{"formula": "monoclinic F7K2Pa", "sg": "#15", "xc": "PBEsol with ACBN0's U's", "mean Hubbard parameter U for the p states of the most electronegative anion (ACBN0) [eV]": 9.1}
{"formula": "Mn5O8", "sg": "C2/m", "xc": "PBEsol with ACBN0's U's", "mean Hubbard parameter U for the p states of the most electronegative anion (ACBN0) [eV]": 5.7}